Computed values

When In4GaAsSb4 (R-3m, No. 166) (at 2 GPa) is calculated with r2SCAN meta-GGA, the unit-cell parameter a is 4.127 Å, the lattice constant c is 51.75 Å, the D_calc is 7.121 g cm⁻³, the average distance from each atom to its closest neighbor is 2.892 Å, the shortest Ga nearest-neighbour distance is 2.850 Å and the maximum distance from Ga to its first-shell neighbors is 2.850 Å.
We ran EAM (force field) on Ti2Mo9Cu (C2/m, No. 12) (+3.38% shear, axes [100] and [001]) and found that its total energy per atom referenced to zero strain is 5.758 meV per atom and its shear stress is 3.454 GPa.